DFT results

## Ni3In2Sn3 (space group R-3m)
WC results
DOS within ~0.2 eV of E_F: 0.562 states/eV per atom

## Ti₃NiS₆ (space group R3̄), ε_biax = +0.8% in the (0001) plane
DFT (r2SCAN) results
DOS within ~0.2 eV of E_F: 0.346 states/eV per atom
strain energy per atom: 1.061 meV/atom
⟨σ_∥⟩ (tension positive): 1.480 GPa